Within HISS+SOC, an aluminum atom occupying an indium lattice site (Al<sub>In</sub>) (next to 1 P and 3 Sb) in InGaPSb (Cm) (1 in 9) is found to have a calculated max. energy gap near E<sub>F</sub> of 0.831 eV and a calculated HOMO-LUMO energy gap ΔE<sub>HL</sub> of 0.831 eV.
Within DFT-r2SCAN, La<sub>4</sub>PtSeTeS (Imma) is found to have an average distance from Te to its 6 nearest neighbors of 3.090 angstrom.